First-principles data

## ZnPd3Ag2 (P4/mmm)
r2SCAN results
intrinsic resistivity at 300 K: 2.7 μΩ·cm

## In2Zr4CO (P-3m1)
PBEsol results
intrinsic resistivity at 300 K: 60.8 μΩ·cm

## Zr2AuP (Amm2)
PBEsol results
intrinsic resistivity at 300 K: 65.5 μΩ·cm

## GaSc (Cmcm)
PBEsol results
intrinsic resistivity at 300 K: 31.1 μΩ·cm

## TaNb2HfC4 (Pmmm)
r2SCAN results
intrinsic resistivity at 300 K: 28.6 μΩ·cm

## NiRu2Mo (P-6m2), at a pressure of 4.5 GPa
r2SCAN results
intrinsic resistivity at 300 K: 26.7 μΩ·cm

## GeHf2SiSb2 (P-4m2)
PBEsol results
intrinsic resistivity at 300 K: 19.1 μΩ·cm

## InAgCa (I4/mmm), constrained to the CaMgIn lattice
PBEsol results
intrinsic resistivity at 300 K: 32.6 μΩ·cm